Relaxed structures from a DFT study of the reaction AlCH3(g) + H* → AlH(CH3)* (insertion in a surface bond) at a surface Al atom on H-covered AlN(0001)

They can include metastable forms and reference structures, such as a clean host or a free molecule. Learned potentials proposed many of the starting structures, and made any amorphous part.

A slab (Al49B3CF9H21N48), relaxed in r2SCAN+rVV10 with the first 45 atoms held:
131
Lattice="10.7519 0 0 -5.3759 9.3114 0 0 0 27.5" pbc="T T F"
F 3.006 1.156 6
F 8.248 2.026 6
F -0.502 3.026 6
F -2.37 4.259 6
F 2.872 5.129 6
F 4.874 6.13 6
F 3.006 7.363 6
F -2.504 8.233 6
F -0.502 9.234 6
B 3.584 0 6.457
B -1.792 3.104 6.457
B 3.584 6.208 6.457
H 8.96 0 6.987
H 0.896 1.552 6.987
H 6.272 1.552 6.987
H 3.584 3.104 6.987
H 0.896 4.656 6.987
H 6.272 4.656 6.987
H -1.792 6.208 6.987
H -4.48 7.76 6.987
H 0.896 7.76 6.987
N 3.584 0 7.997
N 8.96 0 7.997
N 0.896 1.552 7.997
N 6.272 1.552 7.997
N -1.792 3.104 7.997
N 3.584 3.104 7.997
N 0.896 4.656 7.997
N 6.272 4.656 7.997
N -1.792 6.208 7.997
N 3.584 6.208 7.997
N -4.48 7.76 7.997
N 0.896 7.76 7.997
Al 1.792 0 8.585
Al 7.168 0 8.585
Al -0.896 1.552 8.585
Al 4.48 1.552 8.585
Al 1.792 3.104 8.585
Al 7.168 3.104 8.585
Al -0.896 4.656 8.585
Al 4.48 4.656 8.585
Al -3.584 6.208 8.585
Al 1.792 6.208 8.585
Al -0.896 7.76 8.585
Al 4.48 7.76 8.585
N 7.17 0.002 10.461
N 9.856 1.547 10.478
N 4.483 1.553 10.475
N 1.792 3.103 10.459
N 7.165 3.102 10.475
N 4.486 4.649 10.465
N -0.897 4.659 10.475
N -3.583 6.21 10.461
N 1.783 6.209 10.465
N -0.896 7.756 10.476
N 4.485 7.769 10.463
N -3.588 9.309 10.478
Al 3.583 0 11.094
Al 0.895 1.55 11.086
Al 6.273 1.551 11.093
Al -1.792 3.103 11.094
Al 3.587 3.106 11.084
Al 0.896 4.659 11.084
Al 6.274 4.658 11.088
Al -1.794 6.208 11.093
Al 3.587 6.212 11.067
Al 0.897 7.762 11.087
Al 6.264 7.757 11.1
Al 3.585 9.304 11.1
N 3.587 6.213 12.94
N 3.583 0.002 13.014
N 0.896 1.552 12.96
N 6.271 1.551 12.972
N -1.789 3.104 13.013
N 3.582 3.107 12.955
N 0.9 4.655 12.956
N 6.28 4.663 12.956
N -1.792 6.207 12.972
N 0.898 7.77 12.955
N 6.261 7.751 12.977
N 3.582 9.298 12.977
Al 9.868 1.516 13.577
Al 4.491 1.585 13.578
Al 1.792 3.104 13.58
Al 7.137 3.11 13.579
Al -0.874 4.681 13.578
Al 4.483 4.671 13.563
Al 1.803 6.218 13.563
Al 7.166 6.207 13.62
Al -0.874 7.735 13.58
Al 4.469 7.741 13.633
Al -3.622 9.304 13.577
Al 1.793 9.31 13.619
N 1.795 3.108 15.446
N 4.502 4.648 15.408
N 1.773 6.223 15.408
N 1.77 0.003 15.47
N 7.159 0.004 15.481
N -0.883 1.535 15.469
N 4.468 1.576 15.495
N 7.165 3.1 15.476
N -0.87 4.657 15.495
N -3.576 6.202 15.481
N 4.466 7.736 15.513
N -0.899 7.755 15.478
Al 3.571 0 15.735
Al -1.785 3.092 15.736
Al 3.577 3.16 16.062
Al 0.949 4.678 16.06
Al 6.257 4.67 16.142
Al 3.561 6.168 16.147
Al 0.916 7.753 16.142
Al 6.284 1.536 16.18
Al 0.906 1.569 16.155
Al -1.811 6.21 16.182
Al 6.26 7.736 16.18
Al 3.569 9.29 16.179
H 0.951 1.648 17.74
H 3.437 3.337 17.721
H 1.171 4.646 17.718
H 6.161 4.613 17.731
H 0.916 7.643 17.731
H 8.95 0.08 17.76
H 6.209 1.564 17.762
H -1.748 6.155 17.763
H -4.411 7.79 17.761
Al 2.893 5.015 18.346
C 2.727 4.761 20.262
H 2.148 3.868 20.505
H 3.712 4.663 20.723
H 2.23 5.621 20.718
